Si, vanadium at an interstitial site, charge +2, spin 3/2, about Td symmetry, nucleus: Si with 4 Si at 2.36 to 2.42 Å and 1 V at 2.76 Å, 2.76 Å from the atom with the most spin, mean of 6 alike by DD-PBE0 on HSE06 geometries → net unpaired spin inside the atomic Voronoi polyhedron 0.071 electrons